First-principles data

| compound | space group | system | functional | remark | result |
|---|---|---|---|---|---|
| aqueous [VF(H2O)5]⁺ | - | octahedral, quartet | ωB97M-V/SMD//B3LYP-D4 with no outer waters | - | vanadium–fluorine Wiberg bond order (WBO) 0.37; minimum V–water Wiberg bond order 0.21; largest V–water Wiberg bond order 0.23 |
| amorphous phase of In-Ga-Zn-O with 3:1:2 cation stoichiometry | - | O atom (bonded to 2 In and 1 Ga; 3.60 Å from the defect) at interstitial H (charge +1; as a hydroxyl; nearest metals Ga at 2.4 Å, In at 2.6 Å, In at 2.6 Å, Zn at 2.7 Å and In at 2.8 Å) | HSE06 on r2SCAN geometries | such values missed their lab check; a learned potential made the glass | oxygen-17 quadrupolar coupling C_Q 5.87 MHz |
| an extra Mo atom in amorphous GeSe2 | - | mean over cells' lowest sites | PBEsol on r2SCAN geometries | not checked against measurements; a learned potential made the glass; the guest binds to a flaw of the glass in some cells | (+/0) level relative to the valence band maximum 0.09 eV |
| diamond cubic elemental silicon | - | Ga–Zn complex (GaSi–ZnSi), in its lowest form at each charge | HSE06 hybrid DFT | - | lowest diagonal component of the elastic dipole tensor in its principal axes, for charge state -1 and a Fermi level at the valence band edge (positive if it swells the crystal) -3.1 eV; middle eigenvalue of the elastic dipole tensor, charge state -1, E$_F$ at the valence band maximum (positive for lattice expansion) 9.2 eV; highest principal component of the elastic dipole tensor, P$_{max}$ (charge state -1, Fermi level at the valence band maximum, positive for expansion of the host) 9.2 eV |
| N_O in a-InGaZnO$_4$ | - | at an O site originally bonded to Ga at 1.83 Å, In at 2.11 Å, In at 2.18 Å, In at 2.27 Å | HSE06 hybrid DFT | a learned potential made the glass; not checked against measurements, and a related check on crystals missed; the RPA puts such levels lower in energy; one site in one model | (+/−) level's depth below the conduction band minimum 0.91 eV |
| amorphous In2O3 | - | In atom (bonded to 6 O at 2.08 to 2.33 Å), defect-free, quenched sample 3 | LAK on r2SCAN geometries | such values missed their lab check, which had only other elements; a learned potential made the glass; the sign means little, as η is near 1 | indium-115 quadrupolar coupling C_Q -241 MHz |
| reaction Rh(EtCp)(cod)* + O* → Rh(cyclo[C(CHCH3)CHCHCHCH])(cod)* + OH* on Rh(111) | - | cod: 1,5-cyclooctadiene | optB88-vdW//rev-vdW-DF2 | this method puts whole depositions too far uphill | ΔE$_r$ (each adsorbed species calculated separately) -1.52 eV |
| clean Pt(111) | - | tricarbonyl(trimethylenemethane)ruthenium adsorbed, 1.07 nm² cell | rev-vdW-DF2//r2SCAN+rVV10 | this method missed its lab check on desorption; its electronic state is in doubt; the adsorbed molecule has a nearly broken bond | ΔE$_{ads}$ for the molecularly adsorbed state (negative = stable) -3.30 eV |
| Ag substituting for Al at the Σ5 (310)[001] symmetric tilt grain boundary in CsCl-type NiAl | - | substituting for Al 1.3 Å from the boundary plane, one solute atom per 0.78 nm² | r2SCAN meta-GGA | not checked against measurements | energy of the segregated solute minus that of the solute on a substitutional site in bulk NiAl -0.70 eV |
| BaPd$_2$P$_4$ | I4/mmm, #139 | r2SCAN structure | LAK | - | G/A (ballistic) across (001) 0.191 ×10¹⁵ S/m²; G/A (ballistic) across (100) 0.223 ×10¹⁵ S/m²; G/A (ballistic) across (110) 0.240 ×10¹⁵ S/m²; G/A (ballistic) across (101) 0.217 ×10¹⁵ S/m²; G/A (ballistic) across (111) 0.225 ×10¹⁵ S/m² |
| missing O atom near the interface of amorphous ZrO$_2$ with amorphous Al$_2$O$_3$ | - | 0.6 Å into the amorphous ZrO2 from interface 2, at a site bonded to 1 Al + 3 Zr, Fermi level at the VBM of amorphous ZrO2, against O2 molecules | HISS | one site in one model; a nearby site is lower; a lower state of another sort isn't counted; a lower structure may be missing; not checked against measurements | formation energy for a defect charge of +2 -1.75 eV |
| HCl/α-cristobalite SiO$_2$(101) with 4.9 Cl nm⁻² | - | coverage 0.61 per nm², intact | RPA@PBEsol//r2SCAN+rVV10 | not checked against measurements | ΔE$_{ads}$ (negative means binding) -0.10 eV |
| monoclinic hafnium(IV) oxide | P2$_1$/c, #14 | F–N complex (F$_{O}$–N$_{i}$), charge 0, on the O site with 3 Hf at 2.04 to 2.14 Å, atom: N with 1 O at 1.51 Å and 3 Hf at 2.10 to 2.15 Å, part of the defect | PBEsol ΔSCF on r2SCAN geometries | such values missed their lab check | N 1s core-level binding energy shift relative to substitutional N on the O site in charge state -1 2.21 eV |
| w-aluminium nitride | - | substitutional B on the Al site (BAl), charge 0, atom: N with 4 Al at 1.87 to 1.88 Å, 3.1 Å from the defect | HSE06 ΔSCF on r2SCAN geometries | such values missed their lab check | ΔBE(N 1s) vs. defect-free bulk -0.14 eV |
| gas-phase ion-pair dissociation e⁻ + MnCl(CO) → Mn(CO)⁺ + Cl⁻ + e⁻ | - | - | PBE0-D3(BJ)//ωB97X-D3(BJ) | not checked against measurements | thermodynamic energy threshold E$_{thr}$ at 0 K 7.56 eV |
| ABC-type thermal ALD of Ru on Ru(0001) (A = Ru(PF$_3$)$_5$, B = O$_2$, C = NH$_3$) | - | doses: 10 Pa for 2 s then 100 Pa for 10 s then 100 Pa for 10 s, with 5 s purges | a mean-field microkinetic model on rev-vdW-DF2 (worse than guessing on published processes) | this model missed its lab check; no growth of Ru, with solid RuO2 favoured; that may be false, as this functional puts deposition too far uphill | net per-cycle Ru growth at 100 °C 0.00 atoms/nm²; net per-cycle Ru growth at 200 °C 0.00 atoms/nm²; net per-cycle Ru growth at 300 °C 0.012 atoms/nm²; net per-cycle Ru growth at 400 °C 0.025 atoms/nm² |
| 3C-carborundum | F$\bar{4}$3m, #216 | vacancy–vacancy complex (VC–VSi), 3C polytype, charge 0, spin 1, about C3v symmetry, nucleus: C with 4 Si at 1.88 to 1.91 Å, 2.98 Å from the atom with the most spin, mean of 3 alike | HSE06 hybrid DFT | - | isotropic ¹³C hyperfine coupling constant 5.29 MHz; axial component b of the carbon-13 hyperfine tensor (A∥ = a + 2b) 1.39 MHz; site spin magnetisation (Voronoi-cell integration) 0.024 electrons; local s-channel spin population (PAW-sphere projection) 0.002 electrons; atomic p spin population ρ$_p$ (PAW sphere) 0.013 electrons |
| porous organosilicate glass (SiCOH) with two methyl groups to three Si (modelled as Si27C18O45H54) | - | one CO2 molecule, at one cell's lowest site, centred 2.99 Å from the nearest atom of the undisturbed glass, closest contact O to H 2.53 Å, at rest | r2SCAN+rVV10 | the glass is a bond-switching model | highest harmonic frequency of the guest (host atoms fixed) 2420 cm⁻¹; ω$_{harm}$ of the guest (2nd highest mode, fixed host) 1360 cm⁻¹; rigid-host harmonic frequency ω of guest mode 3 (in descending order of frequency) 640 cm⁻¹; 4th highest harmonic eigenfrequency of the guest with the glass immobilised 640 cm⁻¹; 5th highest harmonic eigenfrequency of the guest with the glass immobilised 100 cm⁻¹; 6th highest harmonic eigenfrequency of the guest with the glass immobilised 80 cm⁻¹ |
| amorphous phase of In-Ga-Zn-O with 10:1:1 cation stoichiometry | - | O atom (bonded to 2 In and 1 Ga at 1.86 to 2.32 Å), defect-free, quenched sample 4 | r2SCAN meta-GGA | such values missed their lab check; a learned potential made the glass | oxygen-17 quadrupolar coupling C_Q 4.75 MHz; η$_Q$ 0.49 |
| bcc Mo asymmetric Σ75 (3 $\bar{4}$ 0)/(2 $\bar{1}$1 10) GB, 52.2° misorientation, with interstitial C | - | site ranked 26 of 140 from the most stable by a learned potential, 0.67 solute atoms per nm² | LAK + Landauer transport | the same calculation in r2SCAN missed its lab check on pure metals' clean boundaries | solute-induced increase in specific grain boundary resistance 0.012 fΩ m²; specific resistance (resistance × area) 1.01 fΩ m²; mean probability of electron backscattering into the (3 $\bar{4}$ 0) grain for incidence from that grain 53.8 %; mean probability of electron backscattering into the (2 $\bar{1}$1 10) grain for incidence from that grain 53.1 %; Landauer conductance per unit area 0.5288 ×10¹⁵ S/m² |
| gas-phase dissociative ionization e⁻ + Mg(OMe) → Mg⁺ + OCH3 + 2 e⁻ | - | - | B2GP-PLYP-D3(BJ)//ωB97X-D3(BJ) | not checked against measurements | thermodynamic energy threshold E$_{thr}$ at 0 K 10.09 eV |
| Si$_{0.5}$Ge$_{0.5}$(100)-(2×1) with one H per dimer atom | - | etch step (*Ge)(*GeH)(*Si)SiH + H2O(g) + H2O(g) → (*Ge)(*GeH)(*Si)Si(OH) + H2(g) + H2O(g) (H2O replacing H, with a second H2O as the proton's relay), at a site where one Si atom starts bonded to H at 1.49, Si at 2.36, Ge at 2.40, Ge at 2.45 Å, 1.22 nm² cell | transition-state theory on ωB97M-V//r2SCAN+rVV10 | r2SCAN+rVV10 missed its lab check on barriers; one random arrangement of the alloy | log10 of the unimolecular rate constant in s⁻¹ at 25 °C, adsorbed state to transition state -12.5; log10 of the unimolecular rate constant in s⁻¹ at 250 °C, adsorbed state to transition state -2.9; log10 of the unimolecular rate constant in s⁻¹ at 600 °C, adsorbed state to transition state 2.1 |
| Ni/1H-TaS$_2$ monolayer with one upper-face S monovacancy (one Ni atom, no substrate) | - | - | rev-vdW-DF2 | not checked against measurements | E$_b$(top→bottom) through the sheet, referenced to the landing site 1.85 eV; ΔE‡ for upward passage through the sheet, relative to the landing site on the lower face 2.11 eV; through-plane migration barrier across the sheet from the deepest site 2.11 eV |
| wurtzite GaN | P63mc | Fe on Ga's site next to interstitial N, charge -1, Cs symmetry, local vibrational mode: the 3rd highest of 3, in a phonon gap | r2SCAN meta-GGA | its lab check passed, but had no case like this | Δω$_{harm}$ (¹⁴N → ¹⁵N at the defect N) -6.8 cm⁻¹; change in harmonic vibrational wavenumber when one ¹⁴N lying 1.40 Å from the defect's nitrogen is replaced by ¹⁵N -4.7 cm⁻¹ |
| wolfram (W) | Im$\bar{3}$m, #229 | in compression along [100], other stresses relaxed | RPBE | not checked against measurements | compressive σ$_{ideal}$ (Cauchy stress, first peak) 44.7 GPa; engineering compressive strain at the ideal compressive strength 10.9 % |
| TaSiAs | P4/nmm, #129 | r2SCAN structure | HSE06 hybrid DFT | - | G/A (ballistic) across (001) 0.229 ×10¹⁵ S/m²; G/A (ballistic) across (100) 0.234 ×10¹⁵ S/m²; G/A (ballistic) across (110) 0.228 ×10¹⁵ S/m²; G/A (ballistic) across (101) 0.242 ×10¹⁵ S/m²; G/A (ballistic) across (111) 0.237 ×10¹⁵ S/m² |
| Al-atom interstitial in amorphous SiCN:H film material with hydrogen concentration of 39 at.% | - | mean over cells' lowest sites | r2SCAN+rVV10 on r2SCAN geometries | not checked against measurements; the glass is a bond-switching model; inside a band | (3+/+) level relative to the valence band maximum -0.28 eV |
| a-Al$_2$O$_3$ with an OH site density of 7.2 sites/nm² | - | butyl(dimethylamino)dimethylsilane adsorbed, 2.22 nm² cell | r2SCAN+rVV10 | one patch of a glass that a learned potential made; the slab has a lower form | nearest-neighbor distance from the molecule's N to surface Al 2.11 Å; relative lengthening of the molecule's most elongated Si-N bond upon adsorption 6 %; total Bader charge of the adsorbed molecule 0.03 e |
| gas-phase negative ion formation via e⁻ + YCl$_2$ → YCl⁻ + Cl | - | - | ωB97M-V//ωB97X-D3(BJ) | not checked against measurements | thermodynamic energy threshold E$_{thr}$ at 0 K 4.35 eV |
| interstitial O at the coincidence interface of Si-terminated NiSi2(111) with Ti-terminated TiN(111) | - | most stable interstitial site, one solute atom per 0.88 nm², matched at 7:12 surface cells, rotated by 10.9°, TiN strained by -2.8% and -2.8% | r2SCAN meta-GGA | not checked against measurements; an idealized interface, with no sites tried inside the TiN | segregation energy from the NiSi$_2$ lattice interior, interstitial reference site (negative = stable segregation) -2.01 eV |
| gas-phase dissociative ionization e⁻ + Ga(OEt)2 → Ga(OEt)⁺ + OEt + 2 e⁻ | - | - | CCSD(T)//ωB97X-D3(BJ) | not checked against measurements; a structure keeps a stray imaginary mode | thermodynamic energy threshold E$_{thr}$ at 0 K 10.61 eV |
| amorphous Ga2O3 | - | Ga atom (bonded to 4 O; 3.79 Å from the defect) at an O vacancy (charge 0; the missing O was bonded to 3 Ga; nearest metals Ga at 1.4 Å, Ga at 1.5 Å, Ga at 2.3 Å, Ga at 3.2 Å and Ga at 3.6 Å) | r2SCAN meta-GGA | not checked against measurements; a learned potential made the glass; with the core hole its sign may differ | ΔE$_B$(Ga 1s, initial state) with respect to the pristine-film Ga average -0.11 eV; Ga 1s BE shift (initial state only, same atom, defective minus pristine) -0.15 eV |